Simulation summary

[r²SCAN] ilmenite-type CuVO₃ (space group R-3): B/G = 4.43, compressional wave velocity = 6.32 km s⁻¹, vt = 2.63 km s⁻¹, mean sound velocity vm = 2.98 km s⁻¹, Debye temperature θD = 413 K, minimum lattice thermal conductivity κ_min = 1.4 W/mK
[HSE] CsK₂InBr₄ (space group P2/m): theoretical min. direct gap = 4.05 eV, theoretical electronic band gap Eg with SOC included = 3.90 eV
[r²SCAN] Ca₂Ag₅Au₄ (space group Fmmm): Fermi-level DOS including spin-orbit effects = 0.30 per eV per atom
[r²SCAN+rVV10] CoInSn2Te (space group P4/mmm): modulus of the indium nuclear quadrupole coupling e²Qq/h = 693 MHz, highest-frequency In NQR line = 115 MHz, main component Vzz of the EFG tensor at Sn = -53.6 ×10²¹ V/m², electric field gradient asymmetry η at the tin nucleus = 0.06, main component Vzz of the EFG tensor at Te = 9.72 ×10²¹ V/m², electric field gradient asymmetry η at the tellurium nucleus = 0.00
[r²SCAN] V₃Cr₃C (space group Fd-3m): C11 = 450 GPa, C12 = 162 GPa, C44 = 133 GPa
[r²SCAN+rVV10] Ba₃LaLuS₆ (space group R-3c): main component Vzz of the EFG tensor at S = -0.93 ×10²¹ V/m², electric field gradient asymmetry η at the sulfur nucleus = 0.90, modulus of the sulfur nuclear quadrupole coupling e²Qq/h = 1.55 MHz, highest-frequency S NQR line = 0.877 MHz
[r²SCAN] Ag₆ScF₁₂ (space group R-3): E_form = -1.89 eV per atom
[r²SCAN] Hf₂Cd (space group I4/mmm): number of electrons outside the atoms per formula unit = 0.19
[r²SCAN] Sr₂IrAu₃Sn₄ (space group P-4m2), Mössbauer hyperfine parameters of 193Ir: Ir Mössbauer isomer shift with respect to iridium metal = -0.56 mm/s
[r²SCAN] Sr₂Zn₄InSi₃ (space group P-4m2): ρλ product along the least favorable axis = 161 ×10⁻¹⁶ Ω m²
[r²SCAN] niobium (Nb) (space group P6₃/mmc): density of states at the Fermi level = 0.65 per eV per atom
[r²SCAN+rVV10] Cs₂SrCuBr₆ (space group P4/mmm): theoretical bandgap energy = 0.00 eV